Task: estimate the r2SCAN result for an In atom (bonded to 6 O; 3.53 Å from the defect) (the lower in coupling of 2 such) at an O vacancy with one H 2.7 Å away (charge -1; as H on metal; the missing O was bonded to 1 In, 1 Ga and 1 Zn; the metals nearest to the vacant site are In at 1.3 Å, Ga at 1.6 Å, Zn at 2.7 Å, In at 3.1 Å and Ga at 3.4 Å) in InGaZnO4 quenched into the amorphous state at 270 K ps⁻¹ (remark: such values missed their lab check, which had only other elements; a learned potential made the glass; metals trap two of the electrons, and in HSE06 such forms are almost never as stable as charge +1).
Answer: quadrupole coupling constant C_Q of ¹¹⁵In -227 MHz and quadrupolar asymmetry parameter ηQ 0.59

Task: estimate the r2SCAN result for an In atom (bonded to 5 O at 2.00 to 2.23 Å) in amorphous In-Ga oxide (In:Ga = 3:1) (defect-free, quenched sample 6) (remark: such values missed their lab check, which had only other elements; a learned potential made the glass).
Answer: quadrupole coupling constant C_Q of ¹¹⁵In 241 MHz and quadrupolar asymmetry parameter ηQ 0.11